Calculated properties

compound	space group	system	theory	remark	result
lithium erbium tetraphosphate (LiErP4O12)	C2/c, No. 15	for T = 600 K	DFT (r2SCAN)	-	phonon thermal conductivity (κph) 1.7 W m-1 K-1; isotope-pure lattice thermal conductivity (LTC) 1.7 W m-1 K-1; lattice thermal conductivity at a grain size of 100 nm 1.5 W m-1 K-1; thermal diffusivity due to phonons 0.58 mm²/s; volumetric specific heat at constant volume 2.89 MJ/(m³ K); heat-capacity-weighted anharmonic phonon linewidth as a percentage of frequency 4.0
CrHf3Se8	R-3m, No. 166	-	r²SCAN+rVV10	-	one-dimensional r.m.s. amplitude of vibration of chromium atoms at 0 K 0.046 Å; one-dimensional r.m.s. amplitude of vibration of hafnium atoms at 0 K 0.036 Å; one-dimensional r.m.s. amplitude of vibration of selenium atoms at 0 K 0.042 Å
Mo2Se3S	P3m1, No. 156	for T = 600 K	r²SCAN+rVV10	-	median free path ℓ of the phonons that carry heat 62 nm; median group speed of heat-conducting phonon modes 3.0 km s⁻¹; median relaxation time τ of the heat carriers 15 ps
tantalum trisulphide (TaS3)	P2_1/m, No. 11	-	HSE06 with spin–orbit coupling	-	undoped electrical conductivity normalised by relaxation time τ (third principal axis, 300 K) 0.00017 ×10¹⁸ per Ω m s; undoped electrical conductivity normalised by relaxation time τ (third principal axis, 600 K) 0.048 ×10¹⁸ per Ω m s; undoped electrical conductivity normalised by relaxation time τ (third principal axis, 900 K) 0.35 ×10¹⁸ per Ω m s
Mo3Al8	C2/m, No. 12	-	r²SCAN with spin–orbit coupling	The undoped crystal's own electrons and holes change the coefficient by 10 μV/K or more up to 10²⁰ per cm³ at 300 K, up to 10²¹ at 600 K and up to 10²¹ at 900 K, and the second set's often at heavier doping and lower temperature too. Those values, of which some even have their sign reversed, hang on the overlap, and on giving electrons and holes the same relaxation time. HSE06 gives these bands a gap of 0.18 eV	Seebeck coefficient S of the undoped material in its most conductive direction at room temperature -49 μV/K; Seebeck coefficient S of the undoped material in its most conductive direction at 600 K -67 μV/K; Seebeck coefficient S of the undoped material in its most conductive direction at 900 K -77 μV/K; Seebeck coeff. (intrinsic, 2nd most conductive direction, 300 K) -4 μV/K; Seebeck coeff. (intrinsic, 2nd most conductive direction, 600 K) -31 μV/K; Seebeck coeff. (intrinsic, 2nd most conductive direction, 900 K) -52 μV/K
BaInVF6	P3m1, No. 156	-	r²SCAN+U	without LO-TO splitting	ω_max(Γ) 518 1/cm
ErCuW2O8	P-1, No. 2	-	DFT (r2SCAN)	-	ε∞ 5.15; ionic part of the relative permittivity 12.8; real part of the refractive index 2.27; optical birefringence 0.367; sub-bandgap reflectance 0.151; electronic polarizability αe 21.0 Å³ per formula unit
Cu3VSe2S2	Cmm2	holes	HSE06 with spin–orbit coupling	-	maximum S²σ/τ at room temperature 15 ×10¹⁰ W/(m K² s); maximum S²σ/τ at 600 K 40 ×10¹⁰ W/(m K² s); maximum S²σ/τ at 900 K 60 ×10¹⁰ W/(m K² s)
WMo3Se4S4	P3m1, No. 156	-	HSE06 with spin–orbit coupling	-	a-axis Seebeck coefficient αa (undoped, T = 600 K) -225 μV/K; a-axis Seebeck coefficient αa (undoped, T = 900 K) -150 μV/K
HfZrS4	C2/m	-	r²SCAN+rVV10 and r²SCAN	-	frequency of the most intense IR-active phonon 158 1/cm; intensity of the strongest IR band 2087 km/mol; total integrated IR intensity 4357 km/mol; highest LO frequency of the IR-active modes 342 1/cm
YS2	C2/m	-	DFT (r2SCAN)	-	highest LO frequency of the IR-active modes 325 1/cm
BaMgSbF	P4/nmm, No. 129	-	hybrid DFT (HSE06)	-	ε∞ 6.32; real part of the refractive index 2.51; optical birefringence 0.416; sub-bandgap reflectance 0.185; electronic polarizability αe 15.6 Å³ per formula unit
K2PtTe2	Immm, No. 71	-	r²SCAN+rVV10	-	E_form -0.9 eV/atom
monoclinic Cr3Se4	C2/m	-	DFT (r2SCAN)	-	vibrational free energy F_vib at T = 50 K 31 meV/atom; vibrational free energy F_vib at T = 100 K 28 meV/atom; vibrational free energy F_vib at T = 200 K 10 meV/atom; vibrational free energy F_vib at T = 298 K -19 meV/atom; vibrational free energy F_vib at T = 600 K -151 meV/atom; vibrational free energy F_vib at T = 1000 K -384 meV/atom
demicheleite-(I) (bismuth thioiodide)	-	for T = 300 K	r²SCAN+rVV10	-	50% thermal conductivity accumulation frequency at 100 nm grain size 38 1/cm; 90% thermal conductivity accumulation frequency at 100 nm grain size 107 1/cm
4H-zinc monoselenide	P6_3mc, No. 186	-	r²SCAN with spin–orbit coupling	-	intrinsic carrier conc. (T = 900 K) 3.4e+14 cm^-3
YSiF7	P2_1, No. 4	-	DFT (r2SCAN)	-	one-dimensional r.m.s. amplitude of vibration of yttrium atoms at 298 K 0.069 Å; one-dimensional r.m.s. amplitude of vibration of silicon atoms at 298 K 0.069 Å; one-dimensional r.m.s. amplitude of vibration of fluorine atoms at 298 K 0.109 Å
Mg4Sb2O9	P-3c1, No. 165	-	DFT (r2SCAN)	-	% change in a per 1% change in cell volume 0.32; percent expansion of the c axis for 1% volume expansion 0.37
rocksalt praseodymium(III) nitride	-	-	hybrid DFT (HSE06)	-	Seebeck coefficient S of the undoped material at room temperature -398 μV/K; Seebeck coefficient S of the undoped material at 600 K -166 μV/K; Seebeck coefficient S of the undoped material at 900 K -90 μV/K
RbAuO2	Cmcm, No. 63	-	DFT (r2SCAN)	-	vibrational free energy F_vib at T = 50 K 50 meV/atom; vibrational free energy F_vib at T = 100 K 45 meV/atom; vibrational free energy F_vib at T = 200 K 26 meV/atom; vibrational free energy F_vib at T = 298 K -2 meV/atom; vibrational free energy F_vib at T = 600 K -124 meV/atom; vibrational free energy F_vib at T = 1000 K -344 meV/atom
gamma-magnesium silver antimonide	-	holes in the valence band	r²SCAN with spin–orbit coupling	The undoped crystal's own electrons and holes change the coefficient by 10 μV/K or more up to 10²¹ per cm³ at 300 K, up to 10²¹ at 600 K and up to 10²¹ at 900 K, and the second set's often at heavier doping and lower temperature too. Those values hang on the overlap, and on giving electrons and holes the same relaxation time. r2SCAN can close a real gap. HSE06 gives these bands no gap	Seebeck coefficient at 900 K and a carrier concentration of 1e+18 cm⁻³ 0 μV/K; Seebeck coefficient at 900 K and a carrier concentration of 1e+19 cm⁻³ 0 μV/K; Seebeck coefficient at 900 K and a carrier concentration of 1e+20 cm⁻³ 3 μV/K; Seebeck coefficient at 900 K and a carrier concentration of 1e+21 cm⁻³ 23 μV/K
MgZnTe2	Cm, No. 8	holes in the valence band	HSE06 with spin–orbit coupling	-	Seebeck coefficient at room temperature and a carrier concentration of 1e+18 cm⁻³ 470 μV/K; Seebeck coefficient at room temperature and a carrier concentration of 1e+19 cm⁻³ 282 μV/K; Seebeck coefficient at room temperature and a carrier concentration of 1e+20 cm⁻³ 131 μV/K; Seebeck coefficient at room temperature and a carrier concentration of 1e+21 cm⁻³ 35 μV/K
MgInAlO4	P4_122, No. 91	-	DFT (r2SCAN)	-	ε∞ 3.52; ionic part of the relative permittivity 6.03; real part of the refractive index 1.88; optical birefringence 0.002; sub-bandgap reflectance 0.093; electronic polarizability αe 8.25 Å³ per formula unit
LiLaS2	P2_1/c, No. 14	for T = 300 K	DFT (r2SCAN)	-	50% thermal conductivity accumulation frequency at 100 nm grain size 49 1/cm; 90% thermal conductivity accumulation frequency at 100 nm grain size 111 1/cm